{"formula": "Ge4SeS3", "sg": "P-1", "case": "interstitial Pt, an ordered alloy", "xc": "hybrid DFT (HSE06)", "remark": "a lower state may be missing; spin-orbit coupling matters here, and is left out; less sure for a partly filled d or f shell; this method missed its lab check", "(2+/0) level relative to the valence band maximum [eV]": 0.44, "(2+/0) level's depth below the conduction band minimum [eV]": 1.20}
{"formula": "titanium trialuminide (Al3Ti)", "sg": "I4/mmm", "case": "free-standing 2.88 nm thick (101) film, D022 structure, 33 atomic layers, both faces Al-terminated and cut 0.87 Å above the next Al layer, 300 K, current along [010]", "xc": "RPBE on rescaled r²SCAN geometries", "remark": "not checked against measurements", "conductance per unit width in the ballistic limit (Fermi energy shifted by -0.2 eV) [G₀/nm]": 19.8, "conductance per unit width in the ballistic limit (Fermi energy shifted by -0.1 eV) [G₀/nm]": 18.2, "conductance per unit width in the ballistic limit (Fermi energy shifted by +0.1 eV) [G₀/nm]": 14.7, "conductance per unit width in the ballistic limit (Fermi energy shifted by +0.2 eV) [G₀/nm]": 12.5}
{"formula": "hexagonal lanthanum oxide", "case": "Fe_La center, charge +1, spin 3, about Cs symmetry, nucleus: O with 1 Fe at 1.90 Å and 3 La at 2.49 to 2.67 Å, 1.9 Å from the atom with the most spin, mean of 2 alike", "xc": "hybrid DFT (HSE06)", "¹⁷O A_iso [MHz]": -8.95, "anisotropic ¹⁷O hyperfine coupling constant b (A∥ = a + 2b) [MHz]": 1.09, "Voronoi spin population of the atom [electrons]": 0.228, "s-orbital spin population in the atom's PAW sphere [electrons]": 0.007, "p-projected spin magnetization within the atom's PAW sphere [electrons]": 0.185}
{"formula": "hydroxylated α-Al2O3(0001), with 15.3 bridging OH per nm²", "case": "reaction O-H* + (O)2GaMe* → (O)3Ga* + CH4 (later ligand exchange; following O-H* + GaMe3 → O-GaMe2* + CH4 and then O-H* + O-GaMe2* → (O)2GaMe* + CH4; the grafted Ga is bonded to two O and one OH of the surface), 1.37 nm² cell", "xc": "HSE06-D3(BJ)//r²SCAN+rVV10", "remark": "not checked against measurements", "energy of reaction including desorption of the gaseous product [eV]": 0.55, "energy of reaction to the adsorbed products, without desorption [eV]": 0.36, "E_des of the gas-phase product [eV]": 0.20}
{"formula": "Br-covered Ir(100) at a coverage of 13.6 Br atoms/nm², starting from the clean surface", "case": "removal of one surface atom as IrBr3(g), 1.18 nm² cell", "xc": "rev-vdW-DF2//r²SCAN+rVV10", "remark": "not checked against measurements; a rebuilt layer, which a real surface needn't reach; an upper bound", "energy cost of removal at the easiest site found, with any ligands abstracted from the surface [eV]": 3.09}
{"formula": "ZrO2", "sg": "Pca21", "case": "polar orthorhombic structure, axes b < c < a, in tension along [010], other stresses relaxed", "xc": "DFT (r2SCAN)", "remark": "not checked against measurements", "engineering tensile strain at peak stress [%]": 15}
{"formula": "a-SiO2 surface at a coverage of 4.1 OH/nm²", "case": "band of the O-H stretch of weakly hydrogen-bonded OH bonded to Si (mixed with the O-H stretch of hydrogen-bonded OH bonded to Si; one mode per cell) at the reacting site before the step O-H* + O-Si(nPr)Cl2* → (O)2Si(nPr)Cl* + HCl (earlier: Si(nPr)Cl3 binds at O-H and loses Cl as HCl), 1.5 nm² cell", "xc": "rev-vdW-DF2", "remark": "such values missed their lab check in r2SCAN+rVV10; one small patch, and a learned potential made the glass", "harmonic normal-mode frequency [cm-1]": 3571}
{"formula": "tetragonal rutile tin dioxide", "case": "Ti_Sn center, net spin 1 μB at charge +1 and 0 μB at charge 0", "xc": "DD-r²SCAN", "remark": "such barriers missed their lab check, and real ones can be far lower", "classical electron capture barrier at charge +1 from the configuration coordinate diagram [eV]": 0.59}
{"formula": "GaAs", "sg": "F-43m", "case": "cleavage on the (111) plane, cut between atomic planes 2.46 Å apart, with Ga outermost on one side and As on the other", "xc": "DFT (r2SCAN)", "rigid decohesion energy at an opening of 1.4 Å [J m⁻²]": 1.913, "rigid decohesion energy at an opening of 1.9 Å [J m⁻²]": 2.324, "rigid decohesion energy at an opening of 2.6 Å [J m⁻²]": 2.577, "rigid decohesion energy at an opening of 3.6 Å [J m⁻²]": 2.664}
{"formula": "diamond (carbon)", "case": "Ge_C-V_C pair, charge +1, spin 1/2, about C2h symmetry", "xc": "PBEsol on HSE06 geometries", "total carbon spin population [electrons]": 0.99, "total germanium spin population [electrons]": 0.01}
{"formula": "gallium phosphide (GaP)", "sg": "F-43m", "case": "As on Ga's site at the P core of the Lomer edge dislocation, Burgers vector 1/2⟨110⟩, line along ⟨110⟩, glide plane (001), core structure: 5/7 ring, one defect per 15.4 Å of line", "xc": "DFT (r2SCAN)", "remark": "the crystal between the cell's cores is strongly sheared", "distance between arsenic and its closest atom in the bulk, charge +1 [Å]": 2.44, "Löwdin charge of As in the bulk, charge state +1 [e]": 0.32, "Hirshfeld magnetic moment of As in the bulk in charge state +1 [μB]": 0.10}
{"formula": "reaction MoCp2Cl2(g) + 6 H2(g) → Mo(s) + 5 C2H4(g) + 2 HCl(g)", "xc": "rev-vdW-DF2", "remark": "this method missed its lab check, putting depositions too far uphill", "electronic reaction energy ΔEr [eV]": 0.98, "free energy change of the reaction at 200 °C, 1 bar of each gas [eV]": 0.59, "free energy change of the reaction at 300 °C, 1 bar of each gas [eV]": 0.38, "free energy change of the reaction at 400 °C, 1 bar of each gas [eV]": 0.19}